crystal & symmetry & case & functional & remark & result & lab value \\
\hline
YPdNiIn & F-43m & - & optB86b-vdW & - & N(E) within ~0.2 eV of E$_{F}$ 0.600 states/eV per atom; mean Fermi speed 5.531 10⁵ m/s & - \\
rhombohedral Pt$_{3}$TeSe$_{5}$ & R3 & - & PET-OMat-S (machine-learned potential) & doubtful: it includes the strain energy of another functional's geometry & E$_{form}$ -0.39 eV per atom & - \\
Ga3AlP4 & I-42m & In substituting for Ga (site 2 of 2), 1 in 15 & PBEsol & - & substitutional energy 0.51 eV & - \\
Ta2W2MoS10 & - & sheet & optPBE-vdW & - & ionization energy 5.96 eV & - \\
hexagonal WRuB$_{4}$ & P$\bar{6}$m2 & - & PBEsol & - & bulk modulus 318 GPa & - \\
(11$\bar{2}$0)-oriented hexagonal KTe surface & P6$_{3}$/mmc & film 8.3 angstroms in thickness & PBEsol & - & surface energy 0.26 J m⁻² & - \\
orthorhombic PtCu$_{3}$Zn$_{4}$ & Pmma & neutral C$_\text{i}$, 32-atom supercell, referenced to the pure elements & SG4 & doubtful: it includes the strain energy of another functional's geometry & E$_{form}$ 2.94 eV & - \\
(010)-oriented orthorhombic TaW$_{3}$ surface & Immm & film 9.0 angstroms in thickness & r2SCAN+rVV10 & - & N(E) within ~0.2 eV of E$_{F}$ 0.643 states/eV per atom & - \\
(001)-oriented CaCO$_{3}$-IIIb surface & - & film 12.4 angstroms in thickness & LDA & doubtful: it includes the strain energy of another functional's geometry & surface energy 0.58 J m⁻² & CaCO3 (R-3c): surface energy 0.23 J/m² (experimental) \\
(100)-oriented monoclinic Ru$_{2}$Si surface & C2/m & film 14.6 angstroms in thickness & HSE06 & - & workfunction 4.12 eV & - \\
Al3GaN4 & P3m1 & neutral N vacancy (site 4 of 4), 32-atom cell, from the pure elements & PET-OMat-S (machine-learned potential) & - & E$_{form}$ 4.66 eV & - \\
(110)-oriented cubic CdO surface & Pm$\bar{3}$n & film 8.8 angstroms in thickness & LDA & - & ionization energy 5.93 eV & - \\
trigonal In$_{2}$GaAl$_{3}$As$_{6}$ & P3m1 & B$_\text{In}$ (site 2 of 2), 1 of 8 replaced & HISS & - & calculated widest gap in the density of states around E$_{F}$ 1.548 eV; calculated energy gap between occupied and unoccupied states 1.548 eV & - \\
Cd2HgTe3 & Cm & Bi substituting for Hg (site 1 of 2), 1 in 6 & r2SCAN & - & unit-cell parameter a 17.29 Å; b 4.688 Å; cell length c 11.10 Å; mean distance between the dopant and its 4 nearest neighbours 3.055 Å; relative change in mean atomic volume 2.166 % & - \\
(11$\bar{2}$0)-oriented trigonal PdAg$_{5}$Sn$_{2}$ surface & P3m1 & film 6.1 angstroms in thickness & LDA & doubtful: it includes the strain energy of another functional's geometry & surface energy 0.94 J m⁻² & - \\
BiSbSe2Te & P21/m & sheet, 1 layer & HISS+SOC & - & ionization energy 6.15 eV & - \\
tetragonal Mn$_{2}$Fe$_{3}$Ni$_{3}$ & P4mm & neutral V$_\text{Mn}$ (next to 4 Fe and 8 Ni), 32-atom supercell, referenced to the pure elements & PBEsol & doubtful & E$_{form}$ 2.18 eV & - \\
monoclinic Y$_{8}$C$_{4}$Bi & C2/m & neutral V$_\text{C}$ (site 2 of 2), supercell size: 26 atoms & PBEsol & - & N(E) within ~0.4 eV of E$_{F}$ 0.836 states/eV per atom & - \\
monoclinic ordered CuBS$_{1.5}$Se$_{0.5}$ & C2 & Pd$_\text{Cu}$, 1 of 8 replaced & PBEsol+SOC & doubtful & total magnetic moment per cell 0.394 μB; largest atomic spin magnetic moment 0.132 μB; largest absolute orbital contribution to an atom's magnetic moment 0.017 μB & - \\
orthorhombic Hf$_{2}$O & Pnnm & N$_\text{O}$, 1 of 8 replaced & r2SCAN+D3(BJ) & - & N(E) within ~0.4 eV of E$_{F}$ 0.350 states/eV per atom & - \\
monoclinic PtV$_{2}$Se$_{6}$ & C2/m & 2D form, 2L & PBEsol+DMFT & - & largest screened d-shell local moment in the paramagnetic phase 0.852 μB; largest equal-time local magnetic moment of any d shell 1.988 μB; mass enhancement m*/m 1.858 & - \\
(100)-oriented monoclinic PdAu$_{3}$In$_{2}$ surface & C2/m & film 5.9 angstroms in thickness & PBEsol & doubtful: the k-mesh, or the interpolation on it, may be too coarse & workfunction 4.48 eV & - \\
(010)-oriented monoclinic Ca$_{2}$GaAl$_{2}$ surface & C2/m & film 6.7 angstroms in thickness & HSE03 & - & workfunction 3.43 eV & - \\
MgV2O6 & C2/c & - & HSE06 & - & calculated widest gap in the density of states around E$_{F}$ 4.443 eV; calculated energy gap between occupied and unoccupied states 4.443 eV & - \\